We ran B3LYP-D4/C-PCM on the second intermediate in the aqueous cleavage of the Si-Sb bond of SiF3-SbH2 (a cluster model of antimony-doped silicon) by HF (3 further explicit waters, etchant at 1 mol/L, associative path; at this point: adduct) and found that its Si-Sb distance (bond to the leaving group) is 2.672 Å, its Si-O distance (new bond) is 2.035 Å and its angle between the new bond and the bond to the leaving group is 90 degrees.